First-principles data

| Compound | Symmetry | System | Functional | Remark | Result |
|---|---|---|---|---|---|
| NbCoTe2 | P3m1 | - | PET-OMat-S+D3(BJ) (machine-learned potential) | - | enthalpy of formation -0.39 eV/atom |
| In2Mg2SrZn2(11-20) | R-3m | 11.5 Å slab | GAM | - | E_vac − EF 3.57 eV |
| In2Pd | Fddd | - | vdW-DF3-opt2 | - | density of states within about 0.4 eV of the Fermi energy 0.363 states/eV per atom |
| CaSbSc | P4/nmm | neutral Sc on the Ca site, periodic cell with 24 atoms | r²SCAN | - | avg. 1NN radial relaxation around the defect (+ outward, − inward) -0.049 Å; largest displacement magnitude among host-lattice atoms 0.091 Å |
| CaSe6Sn4 | Cmm2 | - | r²SCAN | doubtful: it includes the strain energy of another functional's geometry | enthalpy of formation -0.67 eV/atom |
| AgHf2Zn2 | P4/mbm | neutral interstitial N, periodic cell with 30 atoms | MS-B86bl | - | density of states within about 0.4 eV of the Fermi energy 0.535 states/eV per atom |
| MgHg2Zn2Te5 | Imm2 | (100) surface, 6.7 Å film | PBEsol | - | valence band maximum below the vacuum level 4.85 eV |
| Hf2MgO5(010) | Cmcm | 10.3 Å slab | HSE06@PBE | - | theoretical minimum direct band gap 5.133 eV |
| Hf2In2Ir2PdTiZn | Amm2 | - | r²SCAN | - | mean atomic volume 17.5 A^3/atom |
| Co5Fe2Ni | I4/mmm | neutral Ni vacancy defect, supercell size: 32 atoms, reference: pure elements | PET-OMat-S (machine-learned potential) | - | energy of formation 1.93 eV |
| YNiO3 | Pnma | (100) surface, 8.2 Å film | r²SCAN | - | surface energy 1.51 J/m^2 |
| GaLiO6Si2 | C2/c | Sb atom occupying a Si lattice site, 1-in-8 replacement | PBEsol+D3(BJ) | - | net spin magnetization integrated over the cell 1 μB; largest local spin magnetic moment μ_spin 0.313 μB |
| ScSe2 | - | (001)-oriented slab, thickness ≈ 10 Å | HSEsol | - | theoretical minimum direct band gap 1.966 eV |
| scandium(III) sulfide | - | Bi atom occupying a S lattice site (3-fold site) in a sheet, 1-in-21 replacement | PBEsol | - | substitution energy E_sub 3.67 eV |
| AlIn2N4Sc | Amm2 | Hf atom occupying a Sc lattice site, 1-in-4 replacement | r²SCAN | doubtful | substitution energy E_sub 0.63 eV |
| FeY4Zn3 | P4/mmm | Mg atom occupying a Zn lattice site (14-fold site), 1-in-12 replacement | SevenNet-0 (machine-learned potential) | - | substitution energy E_sub 0.50 eV |
| Ru5W | - | (10-10)-oriented slab, ~8 Å slab cut parallel to {11-20} of the hexagonal parent structure, with Cu occupying the outermost Ru sites | r²SCAN | - | density of states within about 0.2 eV of the Fermi energy 0.889 states/eV per atom |
| MgNi2Ta | P4/mmm | Zr atom occupying a Ta lattice site, 1-in-8 replacement | r²SCAN+SOC | - | density of states within about 0.4 eV of the Fermi energy 0.612 states/eV per atom |
| Zn2AlNO2 | Cmc21 | - | PBEsol | - | transverse sound velocity vt of the polycrystalline aggregate 3.509 km/s; Debye temperature ΘD from the average sound velocity 522.5 K |
| FeNbTa4 | C2/m | - | HSE06 | - | theoretical Eg 0.00 eV |
| AlMoRu2 | - | (110)-oriented slab, thickness ≈ 8 Å | HSE06 | - | density of states within about 0.2 eV of the Fermi energy 0.556 states/eV per atom |
| BaBi2O6(10-11) | P-31m | 7.4 Å slab | LDA | - | valence band maximum below the vacuum level 6.48 eV |
| AlCuPt2 | I4/mmm | neutral Cu vacancy defect, periodic cell with 32 atoms | r²SCAN+SOC | - | density of states within about 0.4 eV of the Fermi energy 0.273 states/eV per atom |
| NaLiTa2S4 | P-3m1 | (11-20) surface, 8.3 Å film | PBEsol | - | E_vac − EF 3.71 eV |
| ClCsHORb | Cm | neutral interstitial O, periodic cell with 30 atoms | r²SCAN | - | largest displacement magnitude among host-lattice atoms 1.224 Å |
| As3GaIn2 | Pm | neutral In on the Ga site (site 1 of 2), supercell size: 24 atoms, reference: pure elements | PBEsol | - | energy of formation 0.22 eV |
| laurionite-type BaClHO(010) | - | 9.5 Å slab | PBEsol | - | E_vac − E_CBM 1.11 eV |
| MoS2SeTeW | - | ultrathin sheet | TPSS | - | mixing energy relative to isostructural WMoS3Se and WMoTe3Se sheets 27.75 meV per atom |
| Sc4Ni6SiGe | P-3m1 | - | r²SCAN | - | mean atomic volume 13.9 A^3/atom |
| Ir5Pt | Cmmm | (010) surface, 17.3 Å film | HSEsol | doubtful: it includes the strain energy of another functional's geometry | surface energy 3.94 J/m^2 |
| AlC2GaTa4 | P-6m2 | - | PBEsol | - | stiffness matrix element C33 338.8 GPa; stiffness matrix element C44 160.1 GPa; Hill-averaged Poisson ratio 0.243; aggregate compressional wave velocity VP 5.526 km/s; transverse sound velocity vt of the polycrystalline aggregate 3.222 km/s; Debye temperature ΘD from the average sound velocity 440.9 K |
| NbPdSi(110) | Pnma | 6.5 Å slab | HISS | doubtful: it includes the strain energy of another functional's geometry | surface energy 2.45 J/m^2 |